First-principles data

Formula; Space group; Case; Functional; Remark; Result
tetragonal ZnV3; P4/mmm; on the lattice of V3Al; DFT-r2SCAN; -; "mean nearest-neighbour distance 2.588 Å; mean bond length between the Zn site and its 14 nearest neighbours 2.822 Å"
tetragonal AlHCl; I4/mmm; on the lattice of InHCl; DFT-r2SCAN; -; "mean nearest-neighbour distance 1.862 Å; mean bond length between the Al site and its 5 nearest neighbours 2.984 Å"
triclinic GaAgCdSe2S; P1; on the lattice of MgAgGaSe2S; DFT-HSE06; -; "mean nearest-neighbour distance 2.388 Å; mean bond length between the Cd site and its 4 nearest neighbours 2.582 Å"
TaMoCN; Pmn21; on the lattice of TaNbCN; DFT-r2SCAN; -; "mean nearest-neighbour distance 2.191 Å; mean bond length between the Mo site and its 6 nearest neighbours 2.200 Å"
SeO2; Pmc21; +3% uniaxial strain along [010], other dimensions held; HSE06+D3; -; "mean nearest-neighbour distance 1.675 Å; distance from oxygen to the closest atom in its first coordination shell 1.615 Å; largest O–ligand distance in the first coordination shell 1.794 Å"
tetragonal Cd2Pd; I4/mcm; on the lattice of PdIn2; DFT-PBEsol; doubtful; mean nearest-neighbour distance 2.753 Å
cubic PtTiSi; F-43m; +1% biaxial strain in the (001) plane, other dimensions held; DFT-r2SCAN; -; "mean nearest-neighbour distance 2.559 Å; distance from platinum to the closest atom in its first coordination shell 2.559 Å; largest Pt–ligand distance in the first coordination shell 2.559 Å"
hexagonal Al2Rh3Ba; P6/mmm; on the lattice of BaRh3Sn2; DFT-r2SCAN; -; "mean nearest-neighbour distance 2.792 Å; mean bond length between the Al site and its 6 nearest neighbours 2.651 Å"